First-principles data

## NO/h-BN (single molecule, free-standing monolayer, vacancy of one N and its three neighbours, 6 rim atoms replaced by O)
HSE06-D3(BJ) on r²SCAN+rVV10 geometries results
remark: r2SCAN+rVV10 missed its lab check on the few such cases measured; partly strain, at r2SCAN+rVV10's lattice constant
saddle-point energy for passage through the sheet, referenced to the gas phase: 0.61 eV